First-principles data

Compound, Symmetry, Method, E_f [eV atom⁻¹]
Sb3GaS4Te2, Cm, DFT-PBEsol, -0.1